crystal; symmetry; case; functional; remark; result
surface reaction cyclo[CCH(O)CH2CH2CCHCH2CH2](ads) → cyclo[CCH(O)CH2CH2CCHCH2CH](ads) + H(ads) on Ir(111); -; -; optB88-vdW//rev-vdW-DF2; not checked against measurements; surface reaction energy ΔE, each adsorbate in its own cell -0.58 eV
the fcc Al(111) / 4 atomic planes of rock-salt TiN(001) / fcc Al(111) junction; -; listed from the bottom up, matched at 12:10:12 surface cells, strained by up to 3.7%, close-packed rows parallel, the two leads aligned; DFT-r2SCAN; "this method missed its lab check; an idealized interface"; work of adhesion Wad of the interface between TiN and the top Al layer 0.92 J m-2
alpha-quartz O2Si; -; oxygen-site fluorine adjacent to oxygen-site fluorine (F_O–F_O), charge +1, spin 1/2, about C1 symmetry, nucleus: Si with 3 O at 1.59 to 1.60 Å, with the most spin; r²SCAN on HSE06 geometries; "this charge is never the stable one; the isotropic part lacks core polarization"; "Si-29 contact hyperfine constant -534 MHz; anisotropic part b of the silicon-29 hyperfine interaction (where A∥ = a + 2b) -35.7 MHz"
diamond-cubic Ge; Fd-3m; Ta on Ge's site, with the pure elements as reservoirs; rev-vdW-DF2 with HSE06 band edges; "an unsure finite-size correction; not checked against measurements"; "formation energy with the Fermi level at midgap 3.32 eV; preferred defect charge q with the electron chemical potential at mid-gap -1 e"
reaction Mo(PhEt)* → Mo* + PhEt* on Mo(110); -; PhEt: ethylbenzene; RPBE//rev-vdW-DF2; this method puts whole depositions too far uphill; surface reaction energy ΔE, each adsorbate in its own cell -0.11 eV
La in place of Hf paired with a vacancy of O at the 180° domain wall on (010) in polar orthorhombic (Pca21) Hf0.5Zr0.5O2; -; with the tetragonal pattern reversed and the polar layers in register, which is locally Pbca, cations ordered in planes that alternate along c, charge +1, defect at (0, 0, 0) and (-0.25, -0.25, 0.25) of the non-polar parent's cell, 3-fold O site, one defect per 53 Å² of wall; LDA on r²SCAN+rVV10 geometries; "not checked against measurements; uncorrected for its images' field, which can attract the wall; the defect changes its form as the wall passes"; absolute domain-to-domain energy difference of the defect 0.001 eV
AsB; No. 216; intrinsic-type stacking fault on the (111) plane, 10×10²⁰ h⁺/cm³ in the valence band; DFT-r2SCAN; -; excess volume per unit fault area, ΔV/A 0.045 Å
MnP-type NiSi; No. 62; silicon-site aluminum (Al_Si); DFT-r2SCAN; not checked against measurements; "lowest eigenvalue of the elastic dipole tensor (positive for lattice expansion) 1.4 eV; intermediate eigenvalue of the elastic dipole tensor (positive for lattice expansion) 1.8 eV; highest principal component of the elastic dipole tensor, P_max (positive for expansion of the host) 2.2 eV"
amorphous silicon oxycarbide with 9% C and no H (modelled as Si42C10O64); -; reaction Si-O + NH3 → Si-NH2 + H-O of one molecule with one Si-O bond, at one 1.66 Å bond picked as typical, with the attacked Si bonded to 3 O and 1 C, and the leaving O to 2 Si at an angle of 129° to the bond; r²SCAN+rVV10; "barely checked against measurements; the glass is a bond-switching model; probably about 0.2 eV too low, to judge by coupled cluster on molecules"; transition state energy ETS (referenced to the free gas and pristine glass) 1.37 eV
reactant complex of the gas-phase ligand exchange Ti(N(CH3)2)2Cl2 + AlH3 → TiH(N(CH3)2)Cl2 + AlH2(N(CH3)2); -; multiplicity: singlet; PW6B95-D3(BJ)//ωB97X-D3(BJ); not checked against measurements; H(298 K) − ΣH(free reactants, 298 K) -99.4 kJ/mol
Hf0.5Zr0.5O2:Ca (Pca2₁, 3.12% cation-site substitution, 1.56% of O sites vacant for charge balance); -; (001)-oriented film at +2% epitaxial strain, biaxial, one Zr16Hf15CaO63 special quasirandom structure, uniform switching in which polar layers become spacers and vice versa; DFT-r2SCAN; "the same calculation in r2SCAN+rVV10 missed its lab check; real films switch at far lower fields"; "intrinsic Ec from the steepest slope of the path (forward) 25.0 MV/cm; homogeneous-switching coercive field from the path's steepest slope, backward 25.3 MV/cm"
gas-phase dissociative ionization e⁻ + YCl2(OMe) → YCl(OMe) + Cl⁺ + 2 e⁻; -; -; PBE0-D3(BJ)//ωB97X-D3(BJ); not checked against measurements; thermodynamic threshold (T = 0 K) 18.19 eV
aqueous-phase Si–C scission by HF in the Si(OH)3-C(SiH3)3 cluster model of SiC or SiCO; -; microsolvated by 3 extra waters, 1 mol/L etchant, associative route; ωB97M-V/C-PCM//B3LYP-D4; "this method missed its lab check; no saddle was found, so a constrained structure stands in for it"; Gibbs energy of the second transition state relative to the separated reactants (Si-C breaks, 25 °C) 118.8 kJ/mol
Cl-loss channel forming SiFCl2⁻ in DEA to gaseous SiFCl3; -; -; ωB97M-V//ωB97X-D3(BJ); not checked against measurements; thermodynamic threshold (T = 0 K) 1.95 eV
bare TiN(100); -; "C atom (bonded to 3 H and N; one of 2 alike) of intact adsorbed 1,3-dimethylimidazol-2-ylidene, coverage 0.86 per nm²"; PBEsol ΔSCF on r²SCAN+rVV10 geometries; "not checked against measurements; the hole is probably overscreened in this small cell"; core-level C 1s binding-energy shift (relative to C bonded to 3 H and N in gaseous IMe, after adding the adsorbate-free surface's work function) -1.37 eV
amorphous HfO2 surface with an OH density of 6.7 nm⁻²; -; "reaction O-H* + HfCp2Me2 → O-Hf(C5H5)2Me* + CH4 (HfCp2Me2 = bis(cyclopentadienyl)dimethylhafnium) at a full inhibitor layer of butanethiol (bound by BuSH + OH* → C4H9S* + H2O; 3.3 per nm²), 1.19 nm² surface unit cell"; r²SCAN+rVV10; "a spectator ligand has slipped on or left its metal; a surface atom is drawn up, over an unknown barrier; an unconfirmed saddle; one patch of a glass that a learned potential made"; "transition-state H–C distance (reacting atoms) 1.53 Å; transition-state Hf–O distance (reacting atoms) 2.25 Å; transition-state O–H distance (reacting atoms) 1.14 Å; transition-state Hf–C distance (reacting atoms) 2.47 Å"
B-O5Ta2; No. 15; tantalum-site lanthanum (La_Ta); DFT-r2SCAN; -; "Bader charge on La for defect charge state q = +4 2.27 e; Bader charge on La for defect charge state q = +2 2.24 e; Bader charge on La for defect charge state q = 0 2.23 e; Bader charge on La for defect charge state q = -2 2.20 e"
gaseous Be(OH)2; -; name: dihydroxoberyllium; ωB97X-D3(BJ); -; "Hirshfeld charge of the beryllium atom 0.48 e; Hirshfeld (stockholder) charge on each hydroxo group -0.24 e"
H_O in a-InGaO (In:Ga = 3:1); -; average of 6 sites, each surrounded by 3 In + 1 Ga; DFT-HSE06; "a learned potential made the glass; not checked against measurements; leaves out levels buried in the valence band; some of its traps are shallow in r2SCAN, and may ionise in a larger cell"; Ed − EC (filled KS defect level), q = -1 -0.51 eV
gaseous AlBr3(NMe3); -; -; PBE0-D3(BJ); -; "dipole moment 6.58 D; highest occupied molecular orbital (HOMO) energy -7.76 eV; calculated HOMO/LUMO gap, ΔEH-L 7.18 eV; zero-point vibrational energy 336.1 kJ/mol; standard molar entropy S°_m(298 K) 456 J/(mol K); calculated harmonic wavenumber of the strongest IR absorption band 464 cm⁻¹"
V_O centre in the near-interface region of the Al2O3/4H-SiC(0001) system; -; 5.9 Å into amorphous Al2O3 from interface 1 (Si face, (0001), of 4H-SiC), site bonded to 3 Al; HISS; "one site in one model; a metastable level in HSE06; includes a wider rearrangement of the stack; not converged with the cell's size; a lower structure may be missing; the same calculation in HSE06 missed its lab check"; defect level (+2/+1) above EV of 4H-SiC 2.29 eV
amorphous In-Ga-Zn-O (In:Ga:Zn = 1:3:2); -; "Ga atom (neighbours O at 1.84, 1.92, 1.96 and 1.99 Å; H at 1.80 Å; nearest metal Zn at 2.87 Å; 1.8 Å from the defect) at an O vacancy holding one H (charge +1; as H on metal; the missing O was bonded to 2 In and 1 Ga; nearest metals Ga at 1.8 Å, In at 2.1 Å, In at 2.2 Å, Ga at 3.1 Å and Ga at 3.2 Å)"; r²SCAN ΔSCF; "not checked against measurements; a learned potential made the glass; without the cell's charged background, about 0.2 eV higher per unit of positive charge"; Ga 2p chemical shift in binding energy, referenced to the average of all Ga sites in the defect-free film 0.75 eV
reaction Co(CH3CH(CH2)CH3)(tmeda)Cl* → Co(tmeda)Cl* + CH3CH(CH2)CH3* on Al/Co-terminated CoAl(110); -; tmeda: tetramethylethylenediamine; harmonic transition-state theory on rev-vdW-DF2; "this method missed its lab check on barriers; the barrier may be far too high, as the path may not begin at the reactant's lowest pose"; lg(k_rev/s⁻¹) at 300 °C, site-normalised, unit coverages 1.1
the reaction CH2NHCHC* → CHNHCHC* + H* on Ni(111); -; -; RPBE//rev-vdW-DF2; not checked against measurements; surface reaction energy ΔE, each adsorbate in its own cell -0.07 eV
monoclinic O2Zr; -; zirconium-site titanium (Ti_Zr), charge +2, spin 1, about C1 symmetry, nucleus: O with 3 Zr at 2.02 to 2.24 Å, 2.73 Å from the atom with the most spin; DD-PBE0 on HSE06 geometries; a lower, rearranged state exists; "¹⁷O A_iso -5.92 MHz; b(¹⁷O) in A∥ = a + 2b 3.18 MHz; ¹⁷O CQ -0.84 MHz; Voronoi atomic spin population ρ 0.069 electrons"
an O vacancy with added 2 H near the interface of amorphous Al2O3 on bixbyite In2O3(001); -; 0.0 Å into the bixbyite In2O3 from interface 1; HISS; "one site in one model; the passivant doesn't stay bonded at the defect; a nearby site is lower; a lower state of another sort isn't counted; its depth differs with its charge; not checked against measurements"; passivation energy E_pass relative to H2 molecules at EF = E_VBM + Eg/2 of bixbyite In2O3 (< 0 if exothermic) -1.94 eV
the first transition state in the aqueous cleavage of the Si-Si bond of Si(GeH3)2(OH)-SiH3 (a cluster model of SiGe) by F⁻; -; "3 further explicit waters, etchant at 1 mol/L, associative path; at this point: Si-F forms"; ωB97M-V/SMD//B3LYP-D4; -; "Wiberg bond index of the Si–Si bond to the leaving group 0.93; intrinsic atomic orbital partial charge on the central silicon atom 0.76 e; IAO charge on the leaving Si 0.34 e; WBI(Si–F, forming) 0.22"
amorphous TiO2 surface with an OH density of 4.1 nm⁻²; -; reaction OH* + Hacac → acac* + H2O (Hacac = acetylacetone (enol)), A = 1.46 nm², P = 10 Pa; transition-state theory on rev-vdW-DF2//r²SCAN+rVV10; "this method missed its lab check on sticking probabilities; one patch of a glass that a learned potential made; with estimated vibrations"; "log10 of the site-normalised net rate (s⁻¹) at 150 °C, parallel reactions not considered 1.5; log10 of the site-normalised net rate (s⁻¹) at 250 °C, parallel reactions not considered 1.6; log10 of the site-normalised net rate (s⁻¹) at 350 °C, parallel reactions not considered 1.6; log10 of the site-normalised net rate (s⁻¹) at 450 °C, parallel reactions not considered 1.6"
antipolar orthorhombic Pbca ZrO2 with an yttrium cation fraction of 12.5% and a compensating oxygen-vacancy concentration of 3.12% of O sites; -; no applied stress, one SQS realization with cell contents Zr28Y4O62; DFT-PBEsol; -; "shortest pseudocubic lattice parameter 5.072 Å; bpc (apc ≤ bpc ≤ cpc) 5.131 Å; largest pseudocubic lattice parameter 5.258 Å"
Ti at the coincidence interface of Cu(111) with Si-terminated 3C-SiC(111); -; one solute atom per 0.72 nm², matched at 13:9 surface cells, rotated by 13.9°, SiC strained by -1.4% and -1.4%; DFT-PBEsol; "the same calculation in r2SCAN missed its lab check; an idealized interface, with no sites tried inside the SiC; the conductor would break within itself first; includes a transfer of charge that parted faces wouldn't have"; Rice-Wang change in cleavage work per impurity atom (negative when embrittling), impurity left on the SiC side of the cleaved interface 0.56 eV
amorphous MgSiO3; -; one H2 molecule, at one cell's bottleneck, in a ring of 4 Mg, 1 Si and 5 O atoms, centred 1.81 Å from the nearest atom of the undisturbed glass, closest contact H to O 1.87 Å; r²SCAN+rVV10; "not checked against measurements; a learned potential made the glass; bonds of the glass change; counted from a lower form of the glass"; "permeation energy barrier ΔE_perm (top of the easiest pathway through the glass, with the free gas as zero) 0.94 eV; Ea for diffusion (highest transition state on the easiest route through the glass vs. the most stable site) 1.09 eV; ZPE correction to the permeation barrier 0.18 eV"
surface reaction (CH3)2NNH2_ads → N(CH3)2_ads + NH2_ads over Cu(111); -; -; r²SCAN+rVV10//rev-vdW-DF2; the same calculation in rev-vdW-DF2 missed its lab check; "activation barrier relative to the adsorbed reactant 0.86 eV; saddle-point energy with respect to the gaseous reactant -0.32 eV"